First-principles data

## monoclinic Be2HgZnTeSe3 (Cm, No. 8), (001) in-plane biaxial strain of +1.6%
r²SCAN results
largest Be–ligand distance in the first coordination shell: 2.509 angstrom
strain component in the direction normal to (001): -1.381 %

## triclinic Li2BeSiTe4 (P1, No. 1), (001) in-plane biaxial strain of +1.5%
PBEsol results
largest Be–ligand distance in the first coordination shell: 2.452 angstrom
strain component in the direction normal to (001): -1.328 %

## monoclinic BeSn2ZnTe4 (C2/m, No. 12), (001) in-plane biaxial strain of -2%
PBEsol results
largest Be–ligand distance in the first coordination shell: 2.705 angstrom
strain component in the direction normal to (001): 1.848 %

## monoclinic BeZnSe2 (Cm, No. 8), +0.8% strain applied along the [010] axis
HSE06 results
largest Be–ligand distance in the first coordination shell: 2.288 angstrom
mean transverse strain ε_trans: -0.192 %